Computed values

When the neutral C interstitial in rocksalt hafnium nitride (Fm$\bar{3}$m, No. 225) (N-rich limit, 32-atom supercell) is calculated with DFT (PBEsol) (remark: doubtful: it includes the strain energy of another functional's geometry), the formation energy E$_{f}$ is 4.93 eV.
We ran DFT (LDA) on bismuth antimonide(11$\bar{2}$0) surface (R3m, No. 160) (t$_{film}$ = 8.8 Å) and found that its surface energy γ is 0.44 J/m^2.
We ran RPBE on the (010) surface of Ta2WMoSi8 (Cmm2) (12.0 Å film) and found that its average DOS within approximately ±0.2 eV of the Fermi level is 0.458 states/eV per atom.
We ran DFT (PBE) on the (110) surface of BN (F-43m) (12.8 Å film) and found that its ionization potential is 6.67 eV.